First-principles data

B2 VRu
functional: PBEsol+DMFT
long-time d-shell moment in the paramagnet (maximum over sites): 0.426 μB
largest equal-time local magnetic moment of any d shell: 1.881 μB
quasiparticle mass enhancement: 1.369

TiZnGa [P63/mmc]
functional: PBEsol+DMFT
long-time d-shell moment in the paramagnet (maximum over sites): 0.148 μB
largest equal-time local magnetic moment of any d shell: 1.697 μB
quasiparticle mass enhancement: 1.202

Al1 Ta4 Ti1 W2 [P4/mmm], 1 + 1 superlattice
functional: PBEsol+DMFT
long-time d-shell moment in the paramagnet (maximum over sites): 0.261 μB
largest equal-time local magnetic moment of any d shell: 1.638 μB
quasiparticle mass enhancement: 1.071

Ni1 W4 [I4/m]
functional: PBEsol+DMFT
long-time d-shell moment in the paramagnet (maximum over sites): 0.098 μB
largest equal-time local magnetic moment of any d shell: 1.079 μB
quasiparticle mass enhancement: 1.104

Mo1 Pd3 [I4/mmm]
functional: PBEsol+DMFT
long-time d-shell moment in the paramagnet (maximum over sites): 0.468 μB
largest equal-time local magnetic moment of any d shell: 1.924 μB
quasiparticle mass enhancement: 1.304

Ti4CO2N [P4/mmm], 1 + 1 superlattice
functional: PBEsol+DMFT
long-time d-shell moment in the paramagnet (maximum over sites): 0.190 μB
largest equal-time local magnetic moment of any d shell: 1.506 μB
quasiparticle mass enhancement: 1.283

VCrPt2 [P4/mmm], 3 + 3 superlattice
functional: PBEsol+DMFT
long-time d-shell moment in the paramagnet (maximum over sites): 2.134 μB
largest equal-time local magnetic moment of any d shell: 2.867 μB

As1 Co2 Te2, two-dimensional crystal, two layers, turned 180°, Te over Te
functional: PBEsol+DMFT
long-time d-shell moment in the paramagnet (maximum over sites): 0.094 μB
largest equal-time local magnetic moment of any d shell: 1.347 μB
quasiparticle mass enhancement: 1.263

Au2 Hf1 Ni2 Si4 Zr1 [P-4m2], 1 + 1 superlattice
functional: PBEsol+DMFT
long-time d-shell moment in the paramagnet (maximum over sites): 0.048 μB
largest equal-time local magnetic moment of any d shell: 0.937 μB
quasiparticle mass enhancement: 1.077

In1 Ni4 Sb1 [F-43m]
functional: PBEsol+DMFT
long-time d-shell moment in the paramagnet (maximum over sites): 0.139 μB
largest equal-time local magnetic moment of any d shell: 1.009 μB
quasiparticle mass enhancement: 1.716

C14 Nb2Co3Si
functional: PBEsol+DMFT
long-time d-shell moment in the paramagnet (maximum over sites): 0.161 μB
largest equal-time local magnetic moment of any d shell: 1.740 μB
quasiparticle mass enhancement: 1.280

Ga1 Ni1 V6 [Pm-3], 1 + 1 superlattice
functional: PBEsol+DMFT
long-time d-shell moment in the paramagnet (maximum over sites): 0.398 μB
largest equal-time local magnetic moment of any d shell: 1.923 μB
quasiparticle mass enhancement: 1.431

Cu3 Ni3 Sn2 [P-6m2], 1 + 1 superlattice
functional: PBEsol+DMFT
long-time d-shell moment in the paramagnet (maximum over sites): 0.082 μB
largest equal-time local magnetic moment of any d shell: 0.962 μB
quasiparticle mass enhancement: 1.323

Mo4 Ta1 Ti1 [F-43m]
functional: PBEsol+DMFT
long-time d-shell moment in the paramagnet (maximum over sites): 0.113 μB
largest equal-time local magnetic moment of any d shell: 1.754 μB
quasiparticle mass enhancement: 1.105

Ge4 Lu1 Mn2 Ru2 Sc1 [C222]
functional: PBEsol+DMFT
long-time d-shell moment in the paramagnet (maximum over sites): 2.875 μB
largest equal-time local magnetic moment of any d shell: 3.176 μB

F6 Fe1 Na2 Zn1 [C2/m], 1 + 1 superlattice
functional: PBEsol+DMFT
long-time d-shell moment in the paramagnet (maximum over sites): 3.917 μB
largest equal-time local magnetic moment of any d shell: 3.927 μB

rutile vanadium(IV) oxide [P4_2/mnm]
functional: PBEsol+DMFT
long-time d-shell moment in the paramagnet (maximum over sites): 0.637 μB
largest equal-time local magnetic moment of any d shell: 1.573 μB
quasiparticle mass enhancement: 1.984

HfNi4Hg [F-43m]
functional: PBEsol+DMFT
long-time d-shell moment in the paramagnet (maximum over sites): 0.083 μB
largest equal-time local magnetic moment of any d shell: 1.002 μB
quasiparticle mass enhancement: 1.444

Co1 Cr2 Fe4 Ru1 [P-4m2], 1 + 1 superlattice
functional: PBEsol+DMFT
long-time d-shell moment in the paramagnet (maximum over sites): 0.745 μB
largest equal-time local magnetic moment of any d shell: 2.053 μB
quasiparticle mass enhancement: 1.758

Pd2 S1 [P6_3/mmc]
functional: PBEsol+DMFT
long-time d-shell moment in the paramagnet (maximum over sites): 0.048 μB
largest equal-time local magnetic moment of any d shell: 0.827 μB
quasiparticle mass enhancement: 1.091

Te4 V1 Zr1 [P-3m1], 2 + 2 superlattice
functional: PBEsol+DMFT
long-time d-shell moment in the paramagnet (maximum over sites): 1.632 μB
largest equal-time local magnetic moment of any d shell: 2.354 μB
quasiparticle mass enhancement: 2.595

rock-salt MnO [Fm-3m]
functional: PBEsol+DMFT
remark: not the ground state
long-time d-shell moment in the paramagnet (maximum over sites): 4.851 μB
largest equal-time local magnetic moment of any d shell: 4.865 μB

Co1 Fe2 Ni4 Pd1 [P4/mmm], 1 + 1 superlattice
functional: PBEsol+DMFT
long-time d-shell moment in the paramagnet (maximum over sites): 2.562 μB
largest equal-time local magnetic moment of any d shell: 2.776 μB

MnPtNi2 [I-4m2]
functional: PBEsol+DMFT
remark: not the ground state
long-time d-shell moment in the paramagnet (maximum over sites): 3.638 μB
largest equal-time local magnetic moment of any d shell: 3.788 μB